DFT results

trigonal LaScNi2P2 (space group P-3m1) was studied in r2SCAN (remark: metallic, and in good metals electrons carry most of the heat), where its K/G equals 2.07, its longitudinal sound velocity equals 5.92 km/s, its transverse wave speed cT equals 3.21 km/s, its Debye velocity equals 3.58 km/s, its Debye temperature θD equals 417 K and its κL,min equals 1.0 W/(m·K).
cubic Sc2Cu6Al5 (space group Pm-3) was studied in r2SCAN (remark: metallic, and in good metals electrons carry most of the heat), where its K/G equals 1.47, its longitudinal sound velocity equals 6.60 km/s, its transverse wave speed cT equals 3.94 km/s, its Debye velocity equals 4.36 km/s, its Debye temperature θD equals 535 K and its κL,min equals 1.4 W/(m·K).
Within r2SCAN+rVV10, orthorhombic ZrTe5 (zirconium pentatelluride) (space group Cmcm) is found to have a K/G of 2.03, a longitudinal sound velocity of 2.63 km/s, a transverse wave speed cT of 1.43 km/s, a Debye velocity of 1.60 km/s, a Debye temperature θD of 147 K and a κL,min of 0.29 W/(m·K).
hexagonal Sc3Ir2PdAl3 (space group P-62m) was studied in r2SCAN (remark: metallic, and in good metals electrons carry most of the heat), where its K/G equals 5.23, its longitudinal sound velocity equals 4.76 km/s, its transverse wave speed cT equals 1.86 km/s, its Debye velocity equals 2.11 km/s, its Debye temperature θD equals 243 K and its κL,min equals 0.71 W/(m·K).
Within r2SCAN, monoclinic Zr2Co2Si (space group C2/c) (remark: metallic, and in good metals electrons carry most of the heat) is found to have a K/G of 3.50, a longitudinal sound velocity of 5.71 km/s, a transverse wave speed cT of 2.60 km/s, a Debye velocity of 2.93 km/s, a Debye temperature θD of 351 K and a κL,min of 0.99 W/(m·K).
Ti5AlGe3 (space group P63/mcm) was studied in r2SCAN (remark: metallic, and in good metals electrons carry most of the heat), where its K/G equals 1.61, its longitudinal sound velocity equals 6.58 km/s, its transverse wave speed cT equals 3.84 km/s, its Debye velocity equals 4.26 km/s, its Debye temperature θD equals 507 K and its κL,min equals 1.3 W/(m·K).
orthorhombic Hf5Pd9P7 (space group Amm2) was studied in r2SCAN (remark: metallic, and in good metals electrons carry most of the heat), where its K/G equals 2.96, its longitudinal sound velocity equals 4.70 km/s, its transverse wave speed cT equals 2.27 km/s, its Debye velocity equals 2.55 km/s, its Debye temperature θD equals 304 K and its κL,min equals 0.83 W/(m·K).
Within r2SCAN, Pd8In2Bi (space group P4/mmm) (remark: metallic, and in good metals electrons carry most of the heat) is found to have a K/G of 3.05, a longitudinal sound velocity of 4.28 km/s, a transverse wave speed cT of 2.04 km/s, a Debye velocity of 2.30 km/s, a Debye temperature θD of 265 K and a κL,min of 0.70 W/(m·K).
Within r2SCAN+U, Cu3MgFe2O8 (space group R-3m) (remark: metallic, and in good metals electrons carry most of the heat) is found to have a K/G of 3.11, a longitudinal sound velocity of 7.13 km/s, a transverse wave speed cT of 3.38 km/s, a Debye velocity of 3.81 km/s, a Debye temperature θD of 523 K and a κL,min of 1.6 W/(m·K).
rhombohedral Be2(BO3)F (space group R-3c) was studied in r2SCAN, where its K/G equals 2.31, its longitudinal sound velocity equals 9.62 km/s, its transverse wave speed cT equals 5.04 km/s, its Debye velocity equals 5.64 km/s, its Debye temperature θD equals 776 K and its κL,min equals 2.3 W/(m·K).
tetragonal Sr5Pt2Ag (space group I4/mcm) was studied in r2SCAN (remark: metallic, and in good metals electrons carry most of the heat), where its K/G equals 2.45, its longitudinal sound velocity equals 2.85 km/s, its transverse wave speed cT equals 1.46 km/s, its Debye velocity equals 1.64 km/s, its Debye temperature θD equals 153 K and its κL,min equals 0.32 W/(m·K).
Within r2SCAN+rVV10, triclinic C10H12CdN4O4 (space group P-1) is found to have a K/G of 1.96, a longitudinal sound velocity of 3.91 km/s, a transverse wave speed cT of 2.15 km/s, a Debye velocity of 2.40 km/s, a Debye temperature θD of 330 K and a κL,min of 0.98 W/(m·K).
orthorhombic Hf3Rh4Cu (space group Pmmm) was studied in r2SCAN (remark: metallic, and in good metals electrons carry most of the heat), where its K/G equals 2.64, its longitudinal sound velocity equals 4.78 km/s, its transverse wave speed cT equals 2.40 km/s, its Debye velocity equals 2.69 km/s, its Debye temperature θD equals 318 K and its κL,min equals 0.84 W/(m·K).
Within r2SCAN, rhombohedral RbSc(SeO3)(SeO4) (space group R-3m) is found to have a K/G of 1.85, a longitudinal sound velocity of 3.96 km/s, a transverse wave speed cT of 2.22 km/s, a Debye velocity of 2.47 km/s, a Debye temperature θD of 288 K and a κL,min of 0.72 W/(m·K).
cubic Ag3Sn2Si3P6 (space group I-43m) was studied in r2SCAN, where its K/G equals 1.96, its longitudinal sound velocity equals 5.11 km/s, its transverse wave speed cT equals 2.82 km/s, its Debye velocity equals 3.14 km/s, its Debye temperature θD equals 344 K and its κL,min equals 0.81 W/(m·K).
tetragonal La3Cu2Ag (space group P4/mmm) was studied in r2SCAN (remark: metallic, and in good metals electrons carry most of the heat), where its K/G equals 2.74, its longitudinal sound velocity equals 3.40 km/s, its transverse wave speed cT equals 1.68 km/s, its Debye velocity equals 1.89 km/s, its Debye temperature θD equals 192 K and its κL,min equals 0.44 W/(m·K).